Formula; Symmetry; Theory; Remark; Formation energy [eV per atom]
Hf3Ni2Ga; P4/mmm; DFT-PBEsol; -; -0.42
CuLiPd6Pt4; I4/mmm; vdW-DF3-opt1; -; -0.10
RhSbSr; P63/mmc; PET-OMAD-S (machine-learned potential); -; -0.70
Ti3NbPd2; P4/mmm; DFT-PBEsol; -; -0.38
Cs2TeCl4Br2; I4/mmm; DFT-PBEsol; -; -1.35
BeMg3N6P2; P1; DFT-r2SCAN; -; -1.16
O6P2Pd; Pmna; DFT-r2SCAN; -; -1.87
MgO2Zn; C2/c; SevenNet-l3i5 (machine-learned potential); -; -1.88
AlAs7BiGa7; R3m; DFT (LDA); doubtful: it includes the strain energy of another functional's geometry; -0.28
Mg3ZnSe2Te2; Amm2; DFT-r2SCAN; -; -1.09
RuScZn2; I4/mmm; PET-OMAD-S (machine-learned potential); -; -0.40
BiSbTe5; Cm; rev-vdW-DF2; -; 0.00